- NbO5Ta (C2): evGW0@r²SCAN theoretical widest DOS gap near the Fermi level EF 4.391 eV, theoretical HOMO-LUMO energy gap ΔEHL 4.391 eV
- GaSe (Fm-3m): MACE-MPA-0 (machine-learned potential) isotropic aggregate VP 4.074 km s⁻¹, transverse elastic wave velocity in the polycrystal 2.229 km s⁻¹, θD from elastic constants 265.1 K; vs measured: GaSe (hexagonal, P63/mmc): Debye temperature = 190 K (at 0 K)
- Ni2RhW (P4/mmm): DFT-LDA D(E) averaged from about 0.4 eV below to about 0.4 eV above EF 1.068 states/eV per atom
- NaErCl4 (P2/c): mBEEF largest single-site spin moment (m_max) 2.793 Bohr magnetons